DFT results

At the r²SCAN level, Ti3Nb2Pt (Cmmm) shows a colour CIELAB (L*) of 82, a colour CIELAB (a*) of -1, a colour CIELAB (b*) of 4 and a colour CIELAB (C*) of 4.
At the r²SCAN level, SnNbF6 (C2/m) shows a volume of 18.9 Å³ per atom.
According to r²SCAN, BaGa2GeO6 (C2/c) has a mean Bader charge (Ba) of 1.65 e, a mean Bader charge (Ga) of 1.96 e, a mean Bader charge (Ge) of 2.48 e and a mean Bader charge (O) of -1.34 e.
According to r²SCAN+rVV10, NaAlTe2 (I4/mcm) has an electron density of states mass of 0.31 m_e, an effective density of conduction states at 300 K of 4.4e+18 per cm³, a distance to the next conduction band of 1.60 eV, a hole mass of 0.58 m_e, a hole density of states mass of 1.9 m_e and an effective density of valence states at 300 K of 6.8e+19 per cm³.